| Compound | Symmetry | System | Theory | Mean outward displacement of first-shell atoms from the defect site [Å] | Largest displacement magnitude among host-lattice atoms [Å] |
|---|---|---|---|---|---|
| In7P5As2 | P1 | neutral In vacancy (site 5 of 7), 28-atom cell | DFT (r2SCAN) | -0.228 | 0.283 |